Simulation summary

compound & space group & expt. & functional & result \\
\hline
monoclinic K2CaPaSe4 & P2/m, monoclinic & - & r2SCAN+rVV10 shifted to the HSE06 gap & long-wavelength index of refraction 2.13; high-frequency relative permittivity 4.53; n at 589 nm 2.22; Δn (long-wavelength limit) 0.116; optical anisotropy Δn (589 nm) 0.150; photon energy at which the direct absorption coefficient reaches 1 μm⁻¹ 2.47 eV \\
scheelite-type calcium molybdenum oxide & I41/a, tetragonal & refractive index 1.97 (powellite, at 589 nm, anisotropic crystal), size of the birefringence 0.011 (powellite, at 589 nm) & r2SCAN shifted to the HSE06 gap & long-wavelength index of refraction 2.06; high-frequency relative permittivity 4.23; n at 589 nm 2.11; Δn (long-wavelength limit) 0.061; optical anisotropy Δn (589 nm) 0.066; Abbe number 29 \\
monoclinic Ho2HgO4 & C2/m, monoclinic & - & r2SCAN shifted to the HSE06 gap & long-wavelength index of refraction 2.06; high-frequency relative permittivity 4.26; n at 589 nm 2.12; Δn (long-wavelength limit) 0.141; optical anisotropy Δn (589 nm) 0.157; Abbe number 28 \\
orthorhombic RbCuCdF6 & Imma, orthorhombic & - & r2SCAN shifted to the HSE06 gap & long-wavelength index of refraction 1.63; high-frequency relative permittivity 2.64; n at 589 nm 1.68; Δn (long-wavelength limit) 0.046; optical anisotropy Δn (589 nm) 0.066; Abbe number 15 \\
orthorhombic Eu2InSbO7 & Imma, orthorhombic & - & r2SCAN shifted to the HSE06 gap & long-wavelength index of refraction 2.00; high-frequency relative permittivity 4.01; n at 589 nm 2.08; Δn (long-wavelength limit) 0.010; optical anisotropy Δn (589 nm) 0.018; photon energy at which the direct absorption coefficient reaches 1 μm⁻¹ 2.80 eV \\
tetragonal Rb3TiCl4F2 & I4/mmm, tetragonal & - & r2SCAN+U+rVV10 shifted to the HSE06 gap & long-wavelength index of refraction 1.59; high-frequency relative permittivity 2.51; n at 589 nm 1.60; Δn (long-wavelength limit) 0.031; optical anisotropy Δn (589 nm) 0.035; Abbe number 47 \\
monoclinic BaSc2Ge3O10 & P21/m, monoclinic & - & r2SCAN shifted to the HSE06 gap & long-wavelength index of refraction 1.83; high-frequency relative permittivity 3.34; n at 589 nm 1.85; Δn (long-wavelength limit) 0.049; optical anisotropy Δn (589 nm) 0.053; Abbe number 46 \\
rhombohedral Ba2YWO6 & R-3m, rhombohedral & - & r2SCAN+U shifted to the HSE06 gap & long-wavelength index of refraction 2.29; high-frequency relative permittivity 5.24; n at 589 nm 2.03; Δn (long-wavelength limit) 0.083; optical anisotropy Δn (589 nm) 0.169; photon energy at which the direct absorption coefficient reaches 1 μm⁻¹ 1.28 eV \\
stannite Cu2CoSiS4 & - & - & r2SCAN shifted to the HSE06 gap & long-wavelength index of refraction 2.66; high-frequency relative permittivity 7.06; n at 589 nm 3.02; Δn (long-wavelength limit) 0.080; optical anisotropy Δn (589 nm) 0.114; photon energy at which the direct absorption coefficient reaches 1 μm⁻¹ 2.29 eV \\
orthorhombic Si (elemental silicon) & Imma, orthorhombic & Si (Fd-3m): refractive index 3.48 (at 1550 nm); Si (phase not stated): electronic permittivity 12 (below interband, above phonon frequencies) & r2SCAN shifted to the HSE06 gap & long-wavelength index of refraction 3.39; high-frequency relative permittivity 11.5; n at 589 nm 3.94; Δn (long-wavelength limit) 0.068; optical anisotropy Δn (589 nm) 0.178; photon energy at which the direct absorption coefficient reaches 1 μm⁻¹ 1.97 eV \\
rhombohedral Mg4SnSi & R-3m, rhombohedral & - & r2SCAN shifted to the HSE06 gap & long-wavelength index of refraction 3.79; high-frequency relative permittivity 14.4; n at 589 nm 5.27; Δn (long-wavelength limit) 0.022; optical anisotropy Δn (589 nm) 0.183; photon energy at which the direct absorption coefficient reaches 1 μm⁻¹ 1.53 eV \\
monoclinic Ag6W3O8(TeO3)4 & C2/c, monoclinic & - & r2SCAN shifted to the HSE06 gap & long-wavelength index of refraction 2.16; high-frequency relative permittivity 4.68; n at 589 nm 2.24; Δn (long-wavelength limit) 0.067; optical anisotropy Δn (589 nm) 0.076; Abbe number 21 \\